[SevenNet-0 (machine-learned potential)] In₃PSb₂ (I4/mmm, no. 139), +0.8% uniaxial strain along [100]: volume = 26.7 Å³/atom